crystal; symmetry; case; method; remark; result; lab value
Ga2 Po1 S4; I4/m, no. 87; +3.6% biaxial strain in the (001) plane, other dimensions held; r²SCAN; -; theoretical direct band gap 2.186 eV; -
Be1 Cl3 Rb1; Cmc2_1, no. 36; +2.4% uniaxial strain along [001]; r²SCAN; -; "minimum optical phonon frequency ω_min at the Γ point (imaginary modes negative) 43.62 cm^-1; ⟨ε∞⟩ 2.429; directionally averaged long-wavelength refractive index 1.559"; -
In5As3Sb2; R3m; -; PET-MAD-S 1.6+D3(BJ) (machine-learned potential); -; "Hill-averaged shear modulus GH 22.15 GPa; Hill Young's modulus EH 58.12 GPa; c11 84.62 GPa; c12 36.14 GPa; c13 31.74 GPa; c33 94.51 GPa"; -
Al5 As3 N2; R3m, no. 160; -; r2SCAN+SOC; -; average DOS within approximately ±0.2 eV of the Fermi level 0.053 states/eV per atom; -
Cu2 La1 Zn2; I4/mmm, no. 139; +3% biaxial strain in the (110) plane; PET-OMAD-S (machine-learned potential); -; cell volume per atom 17.8 Å³/atom; -
Hg2 S2 Te3 Zn3; R3m, no. 160; +0.5% biaxial strain in the (10-10) plane; GGA-PBEsol; -; minimum optical phonon frequency ω_min at the Γ point (imaginary modes negative) 19.22 cm^-1; -
SrPb2Br5Cl; Cm; -; DD-r2SCANH; -; theoretical band-gap energy 5.32 eV; -
Cu2 Ga3 La1; P6/mmm, no. 191; -; AM05; -; cell volume per atom 16.8 Å³/atom; -
Ba2 O3 Sr1; Immm, no. 71; -; GGA-PBEsol; -; "minimum optical phonon frequency ω_min at the Γ point (imaginary modes negative) 72.22 cm^-1; ⟨ε∞⟩ 4.187; directionally averaged long-wavelength refractive index 2.046"; -
K1 N1 O2; Cm, no. 8; -; GGA-PBEsol; without LO-TO splitting; maximum zone-center phonon frequency (no LO-TO splitting) 1332 cm^-1; -
P2 Rh2 Sr1; I4/mmm, no. 139; -; DFT-LDA; -; cell volume per atom 17.4 Å³/atom; -
2H-CuAlO2; -; -; GGA-PBEsol; -; "lattice thermal conductivity (κxx + κyy + κzz)/3 at 300 K 60.99 W/(m·K); 300 K lattice thermal conductivity (LTC) transverse to the c axis 54.20 W/(m·K); κph ∥ c at 300 K 74.56 W/(m·K); directionally averaged lattice thermal conductivity at 300 K without isotope scattering 61.82 W/(m·K)"; CuAlO2 (delafossite, R-3m): thermal conductivity 3.5 W/(m K) (298 K), thermal conductivity 3.5 W/(m K) (298 K, bulk material)
Al5 As3 Sb2; Imm2, no. 44; +3% biaxial strain in the (001) plane; PET-MAD-S 1.6 (machine-learned potential); -; cell volume per atom 26.2 Å³/atom; -
Be2 Ge1 P4 Sn1; I-4, no. 82; -1.5% biaxial strain in the (001) plane; r²SCAN; -; "strain energy Es 4.360 meV/atom; mean in-plane stress σ∥ (positive = tensile) -2.550 GPa"; -
Ga1 Ru2 W1; Fm-3m, no. 225; -; r2SCAN-L; -; E_form -0.12 eV/atom; -
Ba3 O9 Pb1 Ta2; P-3m1, no. 164; -; MACE-MPA-0 (machine-learned potential); -; "Hill-averaged shear modulus GH 47.87 GPa; Hill Young's modulus EH 125.4 GPa; c11 184.9 GPa; c12 71.41 GPa; c13 79.64 GPa; c33 161.3 GPa"; -
Al3 As1 In1 N3; P3m1, no. 156; -; HSEsol; -; theoretical band-gap energy 0.00 eV; -
Cd3 Mg1 S4; P-43m, no. 215; -; GGA-PBEsol; -; cell volume per atom 24.2 Å³/atom; -
Sr2LaFeO6; Fm-3m; on the lattice of Ba2LaFeO6; GW (G₀W₀@r2SCAN); -; theoretical band-gap energy 2.16 eV; -
C1 Cl2 Lu2; R-3m, no. 166; at 4.5 GPa; HSE06+D3(BJ); -; minimum optical phonon frequency ω_min at the Γ point (imaginary modes negative) 101.8 cm^-1; -
Pt4GeSi; P4/mmm; -; MACE-MPA-0 (machine-learned potential); -; minimum optical phonon frequency ω_min at the Γ point (imaginary modes negative) 71.69 cm^-1; -
Hf2 In2 N1; R-3m, no. 166; at 12 GPa; HSE; -; average DOS within approximately ±0.2 eV of the Fermi level 0.286 states/eV per atom; -
C1 O3 Sr1; C2/m, no. 12; -; vdW-DF-cx; doubtful: it includes the strain energy of another functional's geometry; E_form -2.37 eV/atom; C1 O3 Sr1 (Pnma): formation enthalpy -1218.4 kJ/mol (298 K)
Ga3 N1 P2; Imm2, no. 44; -; PET-OMAD-S (machine-learned potential); -; bulk modulus 101 GPa; -
Ga1 Pd1 Pt2; Fmmm, no. 69; -; MACE-MPA-0 (machine-learned potential); -; cell volume per atom 15.3 Å³/atom; -
Br1 H1 Te1 Ti1; R3m, no. 160; -; rVV10; -; cell volume per atom 19.3 Å³/atom; -
Cu2 In1 Pt1; I4/mmm, no. 139; -; r²SCAN; -; "crystallographic density Dx 12.37 g/cm^3; average nearest-neighbor distance 2.732 Å; lattice constant a 3.932 Å; cell length c 7.586 Å; ⟨d⟩ from the Cu site to its 12 NNs 2.748 Å"; -
Mg1 Mn1 Sn1; P4/nmm, no. 129; -; DFT-LDA; -; cell volume per atom 18.1 Å³/atom; -
CoNi2Cu; P4/mmm; on the lattice of CoPt2Cu; HSE; -; theoretical band-gap energy 0.00 eV; -
Hf2 Pd1 W1; P4/mmm, no. 123; -; r²SCAN; -; cell volume per atom 18.1 Å³/atom; -
Ba2ScO3Cl; P4/nmm; -; GGA-PBEsol; without LO-TO splitting; maximum zone-center phonon frequency (no LO-TO splitting) 613 cm^-1; -
F6 Sn1 Zn1; R-3, no. 148; +3% biaxial strain in the (0001) plane, other dimensions held; DD-RSH-CAM; -; theoretical direct band gap 10.80 eV; -